## TiSiC2 in P-4m2, No. 115
r2SCAN results
computed maximum bandgap in the neighbourhood of the Fermi energy: 0.820 eV
computed gap between the highest occupied and lowest unoccupied levels: 0.820 eV

## PtKRbTe2 in Imm2, No. 44, neutral Rb monovacancy (V_Rb), 40-atom cell
r2SCAN results
mean outward relaxation of the nearest neighbours around the defect: -0.042 Å
maximum atomic displacement in the host lattice: 0.349 Å

## K2IrCl2Br4 in C2/m, (001) surface, 11.7 Å film
MGGAC results
net magnetic moment μ: 0.11 Bohr magnetons per atom

## NiLu in Pnma, No. 62, (010) facet, 8.0 Å film
HSE06 results
work function: 3.65 eV

## B2 AlCo, In at the Al position (In_Al), 1 in 16
r2SCAN results
a-axis lattice constant: 2.843 Å
doped-site bond distance d_avg, averaged over the 8 nearest neighbours: 2.523 Å
relative change in mean atomic volume: 2.102 %

## LiVTiSe4 in Cm
MS-PBEl results
net magnetic moment μ: 0.29 Bohr magnetons per atom

## FrZnBi, (11-20) film, about 9 Å thick, with As for the outermost Bi
PBEsol results
computed bandgap energy: 0.78 eV

## ZnLiCo4Ge2 in P4/mmm, No. 123
r2SCAN results
cell volume per atom: 11.2 A^3/atom